Calculated properties

Compound	Symmetry	System	Theory	Maximum change in position of a host atom [Å]
C1 Ge1 Si1	Cm, monoclinic	neutral V_Si (next to 1 C), 36-atom supercell	r2SCAN meta-GGA	0.388